First-principles data

We ran HSE06 on an As dangling bond (backed by one Al, one Ga and one In) with added OH near the interface of Al2O3 on As-terminated In0.5Ga0.5As(001) (1.1 Å beneath the top (001) surface of In0.5Ga0.5As, As-terminated, in contact with Al2O3, interface 1) (remark: one site in one model; shallow levels aren't counted; a lower structure may be missing; the passivant doesn't stay bonded at the defect; the defect moves or rebonds away from this site) and found that its lowest-energy charge state over the entire In0.5Ga0.5As bandgap is 0.00 e.